Computed values

NbVB₂ in Pm / r²SCAN-L (remark: doubtful: it includes the strain energy of another functional's geometry) / excess enthalpy over a mechanical mixture of Cmcm NbB and Cmcm VB 48.41 meV/atom
Ca2GaAl2 in C2/m, neutral Ga-on-Al antisite (9-fold site), 30-atom cell / DFT (PBEsol) / D(E) averaged from about 0.4 eV below to about 0.4 eV above EF 0.475 states/eV per atom
(100) CdGaNO surface in Pca2₁, 11.6 Å thick layer / DFT (PBEsol) / E_vac − E_CBM 4.74 eV
YSc2InN4 in Cmmm / r²SCAN+rVV10 / computed widest gap in the density of states around EF 1.124 eV / computed energy gap between occupied and unoccupied states 1.124 eV